{"compound": "Hf(NMe2)4 adsorbed on bare α-MoO3(010)", "system": "molecular adsorption, coverage 0.77 nm⁻²", "method": "r2SCAN+rVV10", "remark": "not checked against measurements; the gap nearly closes, so it's sensitive to the cell and method", "electronic adsorption energy ΔE_ads, exothermic negative [eV]": -1.86}